Simulation summary

## CdInSSb (space group R3m, No. 160), evaluated at temperature T = 300 K
r²SCAN+rVV10 results
lattice thermal conductivity (a): 7.1 W/(m K)
lattice thermal conductivity (b): 7.1 W/(m K)
lattice thermal conductivity (c): 6.5 W/(m K)

## magnesium zirconium selenide MgZrSe3 (space group P2_1/m, No. 11), evaluated at temperature T = 300 K
r²SCAN+rVV10 results
lattice thermal conductivity (a): 1.6 W/(m K)
lattice thermal conductivity (b): 3.4 W/(m K)
lattice thermal conductivity (c): 2.3 W/(m K)

## KO8PrSe2 (space group P2_1/c, No. 14)
r²SCAN results
rms displacement along one axis at 298 K (K): 0.133 Å
rms displacement along one axis at 298 K (Pr): 0.083 Å
rms displacement along one axis at 298 K (Se): 0.087 Å
rms displacement along one axis at 298 K (O): 0.121 Å

## CuCr2O4 (space group I41/amd), at 300 K
r²SCAN+U results
lattice thermal conductivity: 6.5 W/(m K)
isotopically pure lattice thermal conductivity: 6.5 W/(m K)
lattice thermal conductivity in 100 nm grains: 4.4 W/(m K)
lattice thermal diffusivity: 2.2 mm²/s
isochoric heat capacity: 3.01 MJ/(m³ K)
heat capacity weighted anharmonic linewidth percent of frequency: 2.5

## bismuth indium tin selenide Bi3InSn2Se8 (space group C2/m, No. 12)
r²SCAN with spin–orbit coupling results
remark: The undoped crystal's own electrons and holes change the coefficient by 10 μV/K or more up to 10²⁰ per cm³ at 300 K, up to 10²⁰ at 600 K and up to 10²¹ at 900 K, and the second set's often at heavier doping and lower temperature too. Those values, of which some even have their sign reversed, hang on the gap, and on giving electrons and holes the same relaxation time. r2SCAN usually makes a gap too narrow. HSE06 gives these bands a gap of 0.08 eV
undoped Seebeck coefficient with scattering by density of states (300 K): -134 μV/K
undoped Seebeck coefficient with scattering by density of states (600 K): -105 μV/K
undoped Seebeck coefficient with scattering by density of states (900 K): -84 μV/K

## beta-selenium(IV) oxide (space group Pmc2_1, No. 26)
r²SCAN+rVV10 results
vibrational free energy (50 K): 67 meV/atom
vibrational free energy (100 K): 65 meV/atom
vibrational free energy (200 K): 52 meV/atom
vibrational free energy (298 K): 33 meV/atom
vibrational free energy (600 K): -63 meV/atom
vibrational free energy (1000 K): -246 meV/atom

## alpha-silicon nitride
r²SCAN results
specific heat at 300 K: 0.655 J/(g K)

## rock-salt MgSe (space group Fm-3m)
r²SCAN results
band edge's slope at 300 K (valence edge at a fixed lattice): 0.34 meV/K
band edge's zero point shift (valence edge at a fixed lattice): 98 meV
band edge's shift at 300 K (valence edge at a fixed lattice): 162 meV

## lanthanum copper oxide LaCuO3 (space group Ama2, No. 40)
HSE06 results
electronic permittivity: 5.08
refractive index: 2.25
birefringence: 0.515
reflectance below the gap: 0.148
electronic polarisability: 9.56 Å³ per formula unit

## strontium scandium gallium sulfide Sr2ScGaS5 (space group Cmc2_1, No. 36), evaluated at temperature T = 600 K
r²SCAN results
lattice thermal conductivity: 1.3 W/(m K)
isotopically pure lattice thermal conductivity: 1.3 W/(m K)
lattice thermal conductivity in 100 nm grains: 1.1 W/(m K)
lattice thermal diffusivity: 0.75 mm²/s
isochoric heat capacity: 1.77 MJ/(m³ K)
heat capacity weighted anharmonic linewidth percent of frequency: 4.2

## AgScP2S6 (space group P-31c)
r²SCAN+rVV10 results
thermal pressure at 300 K (a): 1.9 MPa/K
thermal pressure at 300 K (b): 1.9 MPa/K
thermal pressure at 300 K (c): 0.91 MPa/K

## dysprosium oxysulfate (space group C2/c, No. 15)
r²SCAN results
static dielectric constant: 12.8

## rubidium guanidinate (space group Pnma, No. 62), holes
r²SCAN with spin–orbit coupling results
highest power factor over relaxation time (300 K): 8.0 ×10¹⁰ W/(m K² s)
highest power factor over relaxation time (600 K): 18 ×10¹⁰ W/(m K² s)
highest power factor over relaxation time (900 K): 22 ×10¹⁰ W/(m K² s)

## In2Se2Te2Zn (space group P1, No. 1)
r²SCAN and r²SCAN+rVV10 results
highest polar longitudinal frequency: 225 cm-1

## Al2Ca4O11Si2 (space group C2, No. 5)
r²SCAN results
remark: without LO-TO splitting
highest zone-center phonon frequency: 1083 cm-1

## trilithium heptaphosphide (space group P2_12_12_1, No. 19), holes
HSE06 with spin–orbit coupling results
Seebeck coefficient at 300 K (doping 1e+18 per cm³): 564 μV/K
Seebeck coefficient at 300 K (doping 1e+19 per cm³): 367 μV/K
Seebeck coefficient at 300 K (doping 1e+20 per cm³): 181 μV/K
Seebeck coefficient at 300 K (doping 1e+21 per cm³): 47 μV/K

## magnesium zinc nitride Mg8ZnN6 (space group P6_3/mcm, No. 193), holes
HSE06 with spin–orbit coupling results
Seebeck coefficient at 300 K (doping 1e+18 per cm³): 693 μV/K
Seebeck coefficient at 300 K (doping 1e+19 per cm³): 494 μV/K
Seebeck coefficient at 300 K (doping 1e+20 per cm³): 296 μV/K
Seebeck coefficient at 300 K (doping 1e+21 per cm³): 103 μV/K

## calcium dichromate (space group P2_1, No. 4)
r²SCAN results
hole Frohlich coupling: 12.1
mean longitudinal polar phonon: 46 meV

## lanthanum copper antimonide La3Cu3Sb4 (space group I-43d, No. 220)
r²SCAN results
Frohlich mass (hole): 0.92 m_e
Frohlich mass (electron): 0.25 m_e

## BaPtGe (space group P213), electrons
r²SCAN with spin–orbit coupling results
remark: The undoped crystal's own electrons and holes change the coefficient by 10 μV/K or more up to 10²¹ per cm³ at 300 K, up to 10²¹ at 600 K and up to 10²¹ at 900 K, and the second set's often at heavier doping and lower temperature too. Those values, of which some even have their sign reversed, hang on the overlap, and on giving electrons and holes the same relaxation time. HSE06 gives these bands no gap
Seebeck coefficient at 600 K (doping 1e+18 per cm³): 11 μV/K
Seebeck coefficient at 600 K (doping 1e+19 per cm³): 11 μV/K
Seebeck coefficient at 600 K (doping 1e+20 per cm³): 10 μV/K
Seebeck coefficient at 600 K (doping 1e+21 per cm³): 7 μV/K

## Sr4As2O (space group I4/mmm), holes
HSE06 with spin–orbit coupling results
highest power factor over relaxation time (300 K): 7.6 ×10¹⁰ W/(m K² s)
highest power factor over relaxation time (600 K): 17 ×10¹⁰ W/(m K² s)
highest power factor over relaxation time (900 K): 31 ×10¹⁰ W/(m K² s)

## strontium bismuth oxide SrBi2O4 (space group I4_1, No. 80)
r²SCAN results
electronic permittivity: 4.56
ionic permittivity: 14.1
refractive index: 2.14
birefringence: 0.001
reflectance below the gap: 0.131
electronic polarisability: 17.0 Å³ per formula unit

## CdHg2SeTe2 (space group Cmc2_1, No. 36)
r²SCAN with spin–orbit coupling results
remark: The undoped crystal's own electrons and holes change the coefficient by 10 μV/K or more up to 10¹⁹ per cm³ at 300 K, up to 10²⁰ at 600 K and up to 10²⁰ at 900 K, and the second set's often at heavier doping and lower temperature too. Those values, of which some even have their sign reversed, hang on the gap, and on giving electrons and holes the same relaxation time. r2SCAN can close a real gap. HSE06 gives these bands a gap of 0.25 eV
undoped conductivity over relaxation time (a, 300 K): 0.52 ×10¹⁸ per Ω m s
undoped conductivity over relaxation time (a, 600 K): 1.3 ×10¹⁸ per Ω m s
undoped conductivity over relaxation time (a, 900 K): 2.4 ×10¹⁸ per Ω m s
undoped conductivity over relaxation time (b, 300 K): 0.45 ×10¹⁸ per Ω m s
undoped conductivity over relaxation time (b, 600 K): 1.2 ×10¹⁸ per Ω m s
undoped conductivity over relaxation time (b, 900 K): 2.2 ×10¹⁸ per Ω m s

## GeTe4Zr (space group Cmc2_1, No. 36)
r²SCAN+rVV10 results
rms displacement at 298 K (Te, a): 0.104 Å
rms displacement at 298 K (Te, b): 0.111 Å
rms displacement at 298 K (Te, c): 0.105 Å